Simulation summary

r2SCAN run on Sn₂SiGe₃Se₁₂ (space group P1) finished: mixing enthalpy with respect to C2/c SnGe₂Se₆ and C2/c SnSi₂Se₆ = -0.384 meV per atom
r2SCAN run on Y5AsSb4 (space group I4/mmm), (110) surface, 12.1 Å film finished: DOS within ~0.2 eV of E_F = 0.085 states/eV per atom
MS-PBEl run on Sc₈Si₄CN (space group Cmmm) (remark: doubtful: it includes the strain energy of another functional's geometry) finished: enthalpy of formation = -0.83 eV per atom
PBEsol run on TbGa₆ (space group P4/nbm), Si at the Ga position (Si(Ga)) (5-fold site), 1 in 24 finished: a = 5.853 angstrom, c lattice constant = 7.512 angstrom, average distance from the dopant site to its 5 nearest neighbors = 2.562 angstrom, lattice volume change on a per-atom basis = -0.282 %